Simulation summary

Pt in place of one Si atom 4.5 Å below the Si-terminated hexagonal MoSi2(10-11) surface was studied in rev-vdW-DF2, where its height of Pt above the clean surface's top atoms equals -4.52 Å, its displacement of Pt from the lattice site equals 0.05 Å, its distance from Pt to the nearest Si equals 2.50 Å, its distance from Pt to the nearest Mo equals 2.68 Å, its Bader charge of Pt equals -1.21 e and its largest displacement of a host atom equals 0.19 Å.

Pt in place of one Al atom in the top plane of the Al-terminated γ-TiAl(110) surface (indices of the four-atom cell) was studied in rev-vdW-DF2, where its height of Pt above the clean surface's top atoms equals -0.23 Å, its displacement of Pt from the lattice site equals 0.23 Å, its distance from Pt to the nearest Al equals 2.54 Å, its distance from Pt to the nearest Ti equals 2.70 Å, its Bader charge of Pt equals -1.97 e and its largest displacement of a host atom equals 0.11 Å.

Al/Ir-terminated IrAl(110) with one Ir atom 2.3 Å below the surface replaced by Pt was studied in rev-vdW-DF2, where its height of Pt above the clean surface's top atoms equals -2.32 Å, its displacement of Pt from the lattice site equals 0.02 Å, its distance from Pt to the nearest Al equals 2.58 Å, its distance from Pt to the nearest Ir equals 2.97 Å, its Bader charge of Pt equals -1.67 e and its largest displacement of a host atom equals 0.09 Å.

Pt_Nb in Nb(110) (site depth 2.2 Å) was studied in rev-vdW-DF2, where its height of Pt above the clean surface's top atoms equals -2.29 Å, its displacement of Pt from the lattice site equals 0.04 Å, its distance from Pt to the nearest Nb equals 2.81 Å, its Bader charge of Pt equals -1.59 e and its largest displacement of a host atom equals 0.07 Å.

Pt_Si in δ-Ni2Si(100) (Ni termination, depth 3.5 Å) (lattice parameters b < a < c) was studied in rev-vdW-DF2, where its height of Pt above the clean surface's top atoms equals -3.74 Å, its displacement of Pt from the lattice site equals 0.22 Å, its distance from Pt to the nearest Ni equals 2.43 Å, its distance from Pt to the nearest Si equals 2.65 Å, its Bader charge of Pt equals -0.61 e and its largest displacement of a host atom equals 0.33 Å.

Within rev-vdW-DF2, Pt in place of one Al atom in the top plane of the Al-terminated Al3Ti(110) surface is found to have a height of Pt above the clean surface's top atoms of -0.16 Å, a displacement of Pt from the lattice site of 0.16 Å, a distance from Pt to the nearest Al of 2.51 Å, a distance from Pt to the nearest Ti of 2.78 Å, a Bader charge of Pt of -2.29 e and a largest displacement of a host atom of 0.10 Å.